Computed values

V2N in P-31m, Mn solute, chemical potentials bounded by the elemental phases or spontaneous vacancy formation, competing compounds not considered by RPBE on r2SCAN geometries (remark: the same calculation in r2SCAN missed its lab check) -> equilibrium activation energy of diffusion by V vacancies, from its most stable site (V-rich) 4.53 eV, equilibrium activation energy of diffusion by V vacancies, from its most stable site (N-rich) 3.25 eV
ZrO2(001) (monoclinic, hydroxylated, bridging OH at 7.5 nm⁻²), C atom (in C3H9Si; bonded to 3 H and Si; one of 3 alike) of the adsorbed product of the step O-H* + SiMe3(NMe2) → O-SiMe3* + HNMe2, surface coverage 0.93 nm⁻² by HSE06 ΔSCF on r2SCAN+rVV10 geometries (remark: its lab check passed, but had no case like this; the product may have lower forms) -> core-level C 1s binding energy (from the vacuum level of the adsorbate-free surface, calibrated to one measured line) 288.98 eV
pristine amorphous InGaZnO4, reaction AlMe2(OiPr) → AlMe(OiPr)* + Me* (dissociative adsorption), in-plane supercell area of 1.16 nm² by r2SCAN+rVV10 (remark: one patch of a glass that a learned potential made) -> zero-point correction to the activation barrier (from the adsorbed state) 0.01 eV, zero-point correction to the transition-state energy (relative to the separated reactants) 0.04 eV, zero-point correction to the adsorption energy before reaction 0.03 eV, zero-point correction to the reaction energy (from the separated reactants to the product) 0.06 eV
hydrogen interstitial defect in a-In-Ga-O, In/Ga = 2/1, site-averaged (4 sites), 2 In around each site by HSE06 (remark: a learned potential made the glass; not checked against measurements; in r2SCAN it would probably ionise first at some sites; a larger cell would probably lower r2SCAN's barrier at most sites) -> lowest single-hop barrier (charge -1, from H on metal to a hydroxyl) 1.14 eV
α-cristobalite SiO2(101) surface with 4.9 single silanol groups/nm², reaction Zn-O-H* + Sn(NMe2)4 → Zn-O-Sn(NMe2)3* + HNMe2 (next cycle's ligand exchange; following O-H* + ZnMe2 → O-ZnMe* + CH4 and then O-ZnMe* + H2O → O-Zn(OH)* + CH4; the grafted Zn is bonded to one O and one OH of the surface), in-plane supercell area of 1.63 nm² by HSE06-D3(BJ)//r2SCAN+rVV10 (remark: not checked against measurements) -> adsorption energy before reaction (negative if bound) -1.82 eV, reaction energy (from the separated reactants to the separated products) -1.11 eV, reaction energy (from the separated reactants to the separated products, at the best site found) -1.19 eV, reaction energy (from the separated reactants to the adsorbed products, before desorption) -1.87 eV, desorption energy of the gaseous product 0.75 eV
SiH3Cl(ads) → SiH2Cl(ads) + H(ads) over Si-precovered (14.4 per nm²) Ru/Si-terminated RuSi(110) of the CsCl type, in-plane cell area 0.97 nm² by harmonic transition-state theory on optB88-vdW//rev-vdW-DF2 (remark: the same calculation in rev-vdW-DF2 missed its lab check on clean surfaces' barriers; the surface itself rearranges) -> log10 of the backward rate constant in s⁻¹ (300 °C, per site at unit coverages) 1.0
HBr adsorbed on GaN(0001) with 3/4 of the surface Ga atoms capped by H, not dissociated, surface concentration 0.95E14 cm-2 by HSE06-D3//r2SCAN+rVV10 (remark: not checked against measurements; the slab has an unscreened polarization field; at best metastable, as a reacted form is lower in r2SCAN+rVV10) -> adsorption energy (negative if bound) -0.21 eV
N_i near the SiO2/Si3N4 interface, z = 5.9 Å into a-Si3N4 (z = 0 at interface 1), nearest bonded atoms 3 Si at q = +1 and 3 Si at q = -1 by HSE06 (remark: one site in one model; this method missed its lab check) -> vertical level above valence band of amorphous Si3N4 (charge 0 to -1) 2.56 eV, relaxation energy after the vertical transition (charge 0 to -1) 1.03 eV, vertical level above valence band of amorphous Si3N4 (charge -1 to 0) 0.55 eV, relaxation energy after the vertical transition (charge -1 to 0) 0.98 eV, mass-weighted displacement ΔQ between the charge states (0/-1) 1.6 amu^½ Å
excess Ag atom dissolved in P-doped SiO2 glass with P:Si of 1:8, ensemble mean over amorphous models, lowest-energy site in each by HSE06 on r2SCAN geometries (remark: not checked against measurements; the glass is a bond-switching model) -> transition level above valence band (+1/-1) 5.03 eV
amorphous In-Ga-Zn oxide (In:Ga:Zn = 1:4:1), O atom (bonded to 3 Ga and 1 Zn; 3.95 Å from the defect) at interstitial H (charge +1; as a hydroxyl; nearest metals Ga at 2.4 Å, Zn at 2.5 Å, In at 2.6 Å, In at 2.8 Å and Zn at 3.4 Å) by r2SCAN (remark: such values missed their lab check; a learned potential made the glass) -> quadrupole coupling C_Q of ¹⁷O 3.44 MHz, field-gradient asymmetry η 0.58
bare monoclinic ZrO2(-111), top Zr atom (originally bonded to 6 O) carrying 3 OiPr (the surface has 3 H on its O atoms), 1.33 nm² cell by r2SCAN+rVV10 (remark: a state may be metastable; crowded by its periodic images) -> Bader charge of the Zr atom 2.69 e, total Bader charge of the ligands -2.00 e, outward displacement of the Zr atom 0.57 Å, length of the Zr atom's shortest bond to the surface 2.15 Å, number of the Zr atom's remaining bonds to the surface 5
reaction Ru(dmbd)(CO)3* → Ru(CO)3* + dmbd* on Al-terminated RuAl(100) precovered with 6.2 CH3 per nm², 1.61 nm² cell, dmbd: 2,3-dimethylbutadiene by rev-vdW-DF2 (remark: this method missed its lab check on clean surfaces' barriers; a lower path may have been missed; DFT didn't follow the whole path) -> activation barrier from the adsorbed reactant 1.37 eV, energy of the transition state relative to the gas-phase reactant 0.73 eV
3C-SiC (F-43m) with Mn on 3.12% of the Si sites (1.5×10²¹ cm⁻³), periodic array of neutral dopants, at the undoped r2SCAN lattice, no spin-orbit coupling by TASK on r2SCAN geometries (remark: not checked against measurements) -> mean energy of the minority-spin Mn d level in the conduction band (above the valence band edge) 3.60 eV, bottom of the minority-spin Mn d level in the conduction band (above the valence band edge) 2.79 eV, top of the minority-spin Mn d level in the conduction band (above the valence band edge) 4.48 eV, filling of the minority-spin Mn d level in the conduction band 0.0 %, share on Mn of the minority-spin Mn d level in the conduction band 66 %
Si-terminated C54-TiSi2(111) with one Ti atom 4.7 Å below the surface replaced by Nb, lattice parameters a < b < c by rev-vdW-DF2 (remark: the clean surface is partly reconstructed; run without spin, though it may be magnetic) -> distance from Nb to the nearest Ti 3.18 Å
NH2/NH-terminated β-Si3N4(0001) (6.0 NH2 nm⁻², 6.0 NH nm⁻²), band of the skeletal bend at C bonded to O and Ru (mixed with the skeletal bend at Ru bonded to six C and N; the higher in wavenumber of 2 such; one mode per cell) at the reacting site after the step Ru(chd)(CO)3 → Ru(chd)(CO)2* + CO (chd = 1,3-cyclohexadiene), in-plane cell area of 1.5 nm² by r2SCAN+rVV10 (remark: not checked against measurements; the product may have lower forms; less sure, as it couples to atoms that were held) -> infrared intensity (per cell, field normal to the surface) 0.0 km/mol
polar Pca2₁ phase of Hf0.5Zr0.5O2 with 6.25 cat.% Li and compensating vacancies on 4.69% of O sites, stress-free, Hf15Zr15Li2O61 SQS supercell, one configuration by HSE06 (remark: the polar phase is strongly distorted; linear only in small fields) -> mean static permittivity (at fixed strain) 26.6, static permittivity along the long axis a (at fixed strain) 20.1, static permittivity along b (at fixed strain) 24.9, static permittivity along the polar axis c (at fixed strain) 34.9
the intermediate in the aqueous cleavage of the Si-O bond of Si(CH3)F2-OSiH3 (a cluster model of a low-k organosilicate) by OH⁻, 3 further explicit waters, etchant at 1 mol/L, associative path; at this point: adduct by ωB97M-V/SMD//B3LYP-D4 -> Si-O Wiberg bond order (bond to the leaving group) 0.67, intrinsic atomic orbital charge on the central Si 1.85 e, intrinsic atomic orbital charge on the leaving O -1.02 e
a-In–Ga–Zn–O with cation ratio In:Ga:Zn = 5:1:6, O atom (bonded to 4 In; 2.81 Å from the defect) at an O vacancy with one H 3.7 Å away (charge -1; as H on metal; the missing O was bonded to 2 In and 2 Zn; the metals nearest to the vacant site are Zn at 1.8 Å, In at 2.0 Å, Zn at 2.3 Å, In at 2.7 Å and In at 3.4 Å) by r2SCAN (remark: such values missed their lab check; a learned potential made the glass; it may ionize in a larger cell; metals trap two of the electrons, and in HSE06 such forms are almost never as stable as charge +1) -> quadrupole coupling C_Q of ¹⁷O 4.44 MHz, field-gradient asymmetry η 0.26
m-HfO2(-111) + 0.8 HCl nm⁻² (added to the bare surface), recoil ejection of HfCl from the surface, whole-group outward normal kick of HfCl (shared ligands counted), surface bonds 6 Hf-O + 2 Cl-Hf, Hf depth 1.82 Å below the highest atom, 1.31 nm² cell at 0 K by r2SCAN -> mean length of its Hf-O bonds to the surface (before the kick) 2.14 Å, mean length of its Cl-Hf bonds to the surface (before the kick) 2.96 Å, Hf-Cl bond length within the group (before the kick) 3.31 Å, total Bader charge of the group (before the kick) 1.89 e, Bader charge of the kicked Hf (before the kick) 2.62 e, mean Bader charge of the Hf bonded to it (before the kick) 2.62 e
IrCl(CO)3 adsorbed on Si-terminated IrSi(011) (axes b < a < c) precovered with 7.6 I per nm², 1.57 nm² cell by RPBE//rev-vdW-DF2 (remark: a rough estimate, and no saddle) -> energy to press the molecule through the layer, relative to the gas 3.43 eV
corundum (Al2O3), nitrogen–hafnium complex (NO–HfAl), charge +1, spin 1/2, about C1 symmetry, nucleus: Hf with 5 O at 1.97 to 2.14 Å and 1 N at 2.16 Å, part of the defect, 2.16 Å from the atom with the most spin by PBEsol on HSE06 geometries (remark: the isotropic part lacks core polarization) -> isotropic ¹⁷⁷Hf hyperfine coupling a 38.4 MHz, axial ¹⁷⁷Hf hyperfine coupling b (A∥ = a + 2b) 10.7 MHz
the aqueous half-reaction [VOF4(H2O)]⁻ + H⁺ + e⁻ ⇌ [VF4(OH)(H2O)]⁻ by PBE0-D3(BJ)/SMD//B3LYP-D4 with no outer waters (remark: the same calculation in ωB97M-V/SMD missed its lab check; the method's mean absolute error on like measurements is 0.38 V) -> standard reduction potential vs SHE 0.65 V
Nb in Im-3m, in tension along [111], other stresses relaxed by r2SCAN -> volume change (at 10% tensile strain) 1.6 %, volume change (at 12.5% tensile strain) 2.6 %, volume change (at 15% tensile strain) 3.7 %, volume change (at 17.5% tensile strain) 4.8 %, volume change (at 20% tensile strain) 6.0 %, volume change (at 22.5% tensile strain) 7.3 %
amorphous hydrogenated silicon carbide (a-SiC:H) containing 42 at.% hydrogen (Si40C44H60 model), reaction Si-CH3 + H2S → Si-SH + CH4 of one molecule with one Si-CH3 bond, for cleavage of one typical Si–C bond of length 1.86 Å, Si center bound to 4 C, departing C bound to 3 H and 1 Si, angles at C of 107°, 113° and 114° to the bond by r2SCAN+rVV10 (remark: the glass is a bond-switching model; the highest of 2 saddles) -> computed gap of the cell at Γ (at the transition state) 0.68 eV
single Ag atom adsorbed on Ta(110) at a biaxial strain of −1.5% by transition-state theory on r2SCAN+rVV10 (remark: not checked against measurements) -> rate per path of hopping in the easiest direction (25 °C) 2.6e+07 s⁻¹, rate per path of hopping in the easiest direction (100 °C) 2.2e+08 s⁻¹, rate per path of hopping in the easiest direction (250 °C) 2.5e+09 s⁻¹, rate per path of hopping in the easiest direction (400 °C) 9.6e+09 s⁻¹
[Ti(C2O4)3]2- (solvent: water), distorted octahedral, singlet, ligand bound by 6 carboxyl O; ligand, in any protonation state: oxalate by ωB97M-V/SMD//B3LYP-D4 with no outer waters -> HOMO energy -10.265 eV, LUMO energy (may be a diffuse state) -0.684 eV, continuum solvation energy -608.9 kJ/mol, dipole moment (about the center of mass) 0.07 D
amorphous phase of GeO2, one N2 molecule, at one cell's bottleneck, in a ring of 8 Ge and 8 O atoms, centred 2.1 Å from the nearest atom of the undisturbed glass, closest contact N to O 2.56 Å by PBE0-D3(BJ) on r2SCAN+rVV10 geometries (remark: not checked against measurements; a learned potential made the glass; the top is approximate, as no saddle converged) -> barrier to permeation (highest point of the easiest path through the glass, relative to the free gas) 0.77 eV, barrier to diffusion (highest point of the easiest path through the glass, relative to the lowest site) 1.05 eV
SiH3SiH2SiH2 on CoSi2(111), Si-terminated, precovered with iPr-amd (1.3 nm⁻²), 1.49 nm² cell, iPr-amd: N,N'-diisopropylacetamidinate by r2SCAN+rVV10//rev-vdW-DF2 (remark: the same calculation in rev-vdW-DF2 missed its lab check on clean surfaces; a pose with a barely broken bond is lower; an adsorbed state may be short-lived; the clean surface was searched harder than the layer; the clean surface's cell may differ in width) -> change in adsorption energy from the clean surface (positive if weaker) 0.04 eV
hydroxylated hexagonal La2O3(0001) surface with 10.0 OH/nm², reaction O-H* + ZrCl4 → O-ZrCl3* + HCl (first ligand exchange), A = 1.20 nm² per surface cell by ωB97M-V//r2SCAN+rVV10 (remark: not checked against measurements; a more strongly bound state lies off this path; other bonds change too) -> adsorption energy before reaction (negative if bound) -3.92 eV
CH3CH(CH3)OH* dissociation to CH3CH(CH2)OH* and H* on Rh(111) with 1.9 preadsorbed methylcyclopentadienyl groups per nm², in-plane cell area 1.57 nm² by optB88-vdW//rev-vdW-DF2 (remark: the same calculation in rev-vdW-DF2 missed its lab check on clean surfaces' barriers; any barrier to entering the layer is left out) -> energy of the transition state relative to the gas-phase reactant 0.00 eV
C-doped GaP (F-43m, 6.25% of P sites substituted, 1.5×10²¹ cm⁻³), neutral dopants in a periodic supercell, undoped r2SCAN lattice parameters, without SOC by r2SCAN (remark: not checked against measurements) -> band velocity relative to the undoped band's (corrected for the array's band folding, at the Fermi surface) 0.96, spectral weight kept by the unfolded band (at the Fermi surface) 98 %, share of the band on C (at the Fermi surface) 3.8 %, share of the band on the replaced atom before doping (at the Fermi surface) 4.5 %
ZnO, sulfur–nitrogen complex (SO–NO), charge 0, spin 1/2, about Cs symmetry, nucleus: Zn with 3 O at 1.96 to 1.99 Å and 1 N at 1.97 Å, 1.97 Å from the atom with the most spin, mean of 2 alike by PBEsol on HSE06 geometries (remark: the isotropic part lacks core polarization) -> isotropic ⁶⁷Zn hyperfine coupling a -3.22 MHz, axial ⁶⁷Zn hyperfine coupling b (A∥ = a + 2b) 4.72 MHz